Calculated properties

Rb4CoH6 in Im-3m by r²SCAN => mean Bader effective charge QB of Rb 0.66 e, mean Bader effective charge QB of Co 0.46 e, mean Bader effective charge QB of H -0.52 e
LiI2Br in P1 by r2SCAN with spin–orbit coupling => VB spin splitting 15 meV, valence-band linear Rashba/Dresselhaus spin-splitting coefficient 0.24 eV Å, CB spin splitting 9 meV
Pd3Pt2Sn2 in C2/m by r²SCAN => mean Bader effective charge QB of Pd -0.20 e, mean Bader effective charge QB of Pt -0.69 e, mean Bader effective charge QB of Sn 1.00 e
Y3PtAl3Si2 in P-62m by r²SCAN => CIELAB lightness L* 76, CIELAB a* (+ red, − green) -1, CIELAB b* 0.00, CIELAB chroma 1
olivine-type lithium cobalt arsenate by r2SCAN+U shifted to the HSE06 gap => RI at 589 nm (along a) 1.82, nb(589 nm) 1.82, index of refraction for c-polarized light (589 nm) 1.87
bismuth niobate in I41/a by r2SCAN shifted to the HSE06 gap => index of refraction at 589 nm for light polarized perpendicular to the c-axis 2.48, index of refraction for c-polarized light (589 nm) 2.35
ordered V2W2.5Mo0.5 in P4/mmm by r²SCAN => CIELAB lightness L* 80, CIELAB a* (+ red, − green) 1, CIELAB b* 1, CIELAB chroma 2
PdAuF5 in C2/c by r2SCAN shifted to the HSE06 gap => static refractive index n(0) 2.62, electronic dielectric constant 6.86, optical constant n at 589 nm 4.38, optical anisotropy Δn in the long-wavelength limit 0.733, double refraction for 589 nm light 3.673, direct absorption edge (α = 1 μm⁻¹) 1.72 eV
Y5GaSi2 in I4/mcm by r²SCAN => magnetization M 0.06 μ_B/atom
Ti5Ni6Al in Immm by r²SCAN => magnetization M 0.00 μ_B/atom
Sc5HfIr6 in Immm by r²SCAN => interband contribution to ε2 at 3 eV 7.6, interband contribution to ε2 at 5 eV 19
CsH2PO4 in P21/c by HSE06 => calculated minimum direct band gap 7.15 eV, calculated band gap with SOC 7.07 eV